## cubic H₆IrKNaRb [#216]
r2SCAN+SOC results
calculated minimum direct band gap: 3.717 eV

## rhombohedral S₂SeTe₃Zr₃ [#146]
mBEEF results
remark: doubtful: so small a gap may close between the k-points
calculated E_gap: 0.04 eV

## trigonal CuF₆MgNa [#149]
HSE06 results
E_f: -2.58 eV/atom

## hexagonal zinc(II) selenide
PBEsol results
E − EZB: 4.45 meV atom⁻¹

## monoclinic Br₂O₂Sr₂Zn [#12], biaxial ε∥ = -1%, (100) plane
PBEsol results
calculated minimum direct band gap: 3.774 eV

## orthorhombic ordered TaW₀.₅Mo₀.₅As₂ [#38]
PBEsol results
E_f: -0.36 eV/atom

## hexagonal C₂InSnV₄ [#187]
PET-MAD-S 1.6 (machine-learned potential) results
E_f: -0.44 eV/atom

## tetragonal Ni₂Si₂Zr [#139], biaxial ε∥ = -1.2%, (001) plane
SevenNet-l3i5 (machine-learned potential) results
remark: without LO-TO splitting
highest-frequency Γ mode without LO–TO splitting: 488 cm-1

## Li2CrO2 [P-3m1]
HSE06 results
remark: not the ground state
calculated E_gap: 0.00 eV

## Rb4RuO4 [C2/m], +3.38% shear strain between [100] and [010]
r2SCAN results
calculated E_gap: 0.62 eV

## cubic AgAlCuSc [#216]
HSEsol results
lowest Γ-point phonon frequency excluding acoustic modes (imaginary reported as negative): 106.7 cm-1

## BaSrMo2O8 [Pm]
PET-OMAD-S (machine-learned potential) results
average volume per atom: 16.2 Å3/atom